First-principles data

## layered hexagonal AlN alloyed with Mg and Ti (16.7% and 16.7% of the cation sublattice, respectively), flat layers imposed, clamped to the wurtzite phase's (0001) plane at -3% biaxial strain, one quasi-random Al32Mg8Ti8N48 cell
HSE06 on r2SCAN+rVV10 geometries results
remark: not checked against measurements
highest filled level relative to the wurtzite film's (aligned at the anions): 0.77 eV
lowest empty level relative to the wurtzite film's (aligned at the anions): -0.22 eV

## layered hexagonal phase of GaN with a lutetium cation fraction of 33.3%, constrained to stay flat, clamped to the wurtzite phase's (0001) plane at -1% biaxial strain, one quasi-random Ga32Lu16N48 cell
HSE06 on r2SCAN+rVV10 geometries results
remark: not checked against measurements
highest filled level relative to the wurtzite film's (aligned at the anions): 0.67 eV
lowest empty level relative to the wurtzite film's (aligned at the anions): 0.14 eV